First-principles data

Crystal	Space group	Case	Functional	Result
bare GaN(10-10)	-	surface Ga atom (bonded to 3 N, and to O of the adsorbate; level with the adsorbate-free surface's top heavy atom) beside intact adsorbed O2, coverage 1.01 per nm²	r2SCAN on r2SCAN+rVV10 geometries	Q_Bader of Ga (ground state) 1.68 e; q_Bader(Ga) with the core hole (hole charge included) 2.00 e
zinc-blende GaP	F-43m, No. 216	S_{P}-H_{i} complex, charge 0	r²SCAN	Q_Ga (Bader, single atom at r = 0.8 Å from the defect centre) 0.84 e; P Bader charge averaged over 2 atoms located 2.4 Å from the center of the defect -0.79 e; Q_P (Bader, single atom at r = 2.5 Å from the defect centre) -0.79 e; Ga Bader charge averaged over 3 atoms located 3.8 Å from the center of the defect 0.83 e; Ga Bader charge averaged over 3 atoms located 3.9 Å from the center of the defect 0.88 e; P Bader charge averaged over 4 atoms located 4.5 Å from the center of the defect -0.79 e